| formula | symmetry | system | functional | remark | result | experiment |
|---|---|---|---|---|---|---|
| Ir | Im-3m | - | DFT-PBE | - | density of states within about 0.2 eV of the Fermi level 1.734 states/eV per atom; spin polarisation near the Fermi level -17.86 %; largest spin moment on one atom 0.479 μB; energy relative to the fcc structure 610.0 meV/atom | - |
| ordered Mn₃Sn₀.₅Ge₀.₅ | P4/mmm | - | MS2 | not the ground state | density of states within about 0.2 eV of the Fermi level 0.658 states/eV per atom; spin polarisation near the Fermi level -40.37 %; largest spin moment on one atom 2.519 μB | - |
| WHfSTe₃ | - | 2D sheet | DFT-r2SCAN | - | density of states within about 0.2 eV of the Fermi level 0.399 states/eV per atom | - |
| Ti₄C₃N | Pm-3m | - | LDA (VWN) | - | density of states within about 0.2 eV of the Fermi level 0.225 states/eV per atom | - |
| SrSc₂PbO₆ (strontium scandium lead oxide) | P4/mmm | at 2 GPa | DFT (LDA) | - | density of states within about 0.2 eV of the Fermi level 0.959 states/eV per atom | - |
| fcc molybdenum | - | - | WC | - | density of states within about 0.2 eV of the Fermi level 1.241 states/eV per atom; mean Fermi velocity 5.622 10⁵ m/s | - |
| simple cubic antimony | - | at 3 GPa | LDA+SOC | doubtful | density of states within about 0.2 eV of the Fermi level 0.459 states/eV per atom | - |
| face-centered cubic platinum | - | - | LAK | - | density of states within about 0.2 eV of the Fermi level 1.871 states/eV per atom; mean Fermi velocity 4.002 10⁵ m/s; shear modulus (Hill average) 30.65 GPa; Young's modulus (Hill average) 87.68 GPa; elastic constant C11 248.3 GPa; elastic constant C12 190.0 GPa | shear modulus 61 GPa (fcc), Young's modulus 171 GPa (fcc, 293 K, static), C11 346.7 GPa (fcc, 298 K), C12 250.7 GPa (single crystal, 300 K) |
| Ti₃MoN₂ (titanium molybdenum nitride) | Imm2 | - | DFT-PBEsol | - | density of states within about 0.2 eV of the Fermi level 0.651 states/eV per atom | - |
| Ti-W compound TiW₄ | C2/m | - | DFT-PBE | - | density of states within about 0.2 eV of the Fermi level 0.618 states/eV per atom | - |
| Co₃NiGe₄ (cobalt nickel germanide) | R3 | +0.8% biaxial strain in the (0001) plane | DFT (LDA) | doubtful: the k-mesh, or the interpolation on it, may be too coarse | density of states within about 0.2 eV of the Fermi level 0.425 states/eV per atom | - |
| Mn₃Ru₃Ge₂ (manganese ruthenium germanide) | Amm2 | on the lattice of Mn3Co3Ge2 | DFT-PBE | - | density of states within about 0.2 eV of the Fermi level 0.938 states/eV per atom; spin polarisation near the Fermi level 10.53 %; largest spin moment on one atom 2.048 μB | - |
| WReS₄ (tungsten rhenium sulfide) | P-6m2 | - | DFT-r2SCAN | - | density of states within about 0.2 eV of the Fermi level 0.360 states/eV per atom; spin polarisation near the Fermi level 83.56 %; largest spin moment on one atom 0.675 μB | - |
| TiMoSe₂Te₂ | P-6m2 | +1.6% biaxial strain in the (0001) plane, other dimensions held | PBE+D3(BJ) | - | density of states within about 0.2 eV of the Fermi level 0.417 states/eV per atom; energy relative to the unstrained cell 3.954 meV/atom; mean in-plane stress, positive in tension 2.113 GPa | - |
| MAX-phase Mo₂GaC | - | -1.2% biaxial strain in the (11-20) plane | DFT-r2SCAN | - | density of states within about 0.2 eV of the Fermi level 0.523 states/eV per atom; energy relative to the unstrained cell 4.346 meV/atom; mean in-plane stress, positive in tension -4.411 GPa | - |
| GeScSbSe2Te2 | I-4m2 | -2.4% uniaxial strain along [001] | DFT-r2SCAN | doubtful | density of states within about 0.2 eV of the Fermi level 0.101 states/eV per atom | - |
| ordered CuSe₀.₅Te₀.₅ | P-6m2 | - | DFT-PBEsol | - | density of states within about 0.2 eV of the Fermi level 0.564 states/eV per atom; mean Fermi velocity 6.238 10⁵ m/s | - |
| VTaHfC₃ (vanadium tantalum hafnium carbide) | P3m1 | - | LDA (VWN) | - | density of states within about 0.2 eV of the Fermi level 0.286 states/eV per atom | - |
| Mo-Cr compound Mo₅Cr₂ | Fmmm | - | DFT-PBEsol | - | density of states within about 0.2 eV of the Fermi level 0.741 states/eV per atom | - |
| TiPtSi₂ (titanium platinum silicide) | Pmmm | - | SCAN | - | density of states within about 0.2 eV of the Fermi level 0.510 states/eV per atom; mean Fermi velocity 4.888 10⁵ m/s | - |
| WNbSSe₃ | - | 2D sheet | RPBE+SOC | - | density of states within about 0.2 eV of the Fermi level 0.610 states/eV per atom | - |
| Co₄NiGe (cobalt nickel germanide) | P-6m2 | - | LAK | - | density of states within about 0.2 eV of the Fermi level 0.888 states/eV per atom; spin polarisation near the Fermi level -60.85 %; largest spin moment on one atom 1.982 μB | - |
| TaReS₂Se₂ | P-6m2 | - | DFT-PBEsol | - | density of states within about 0.2 eV of the Fermi level 0.748 states/eV per atom | - |
| Nb-Pt-Au compound Nb₆PtAu | Pm-3 | - | DFT-PBE | - | density of states within about 0.2 eV of the Fermi level 1.225 states/eV per atom | - |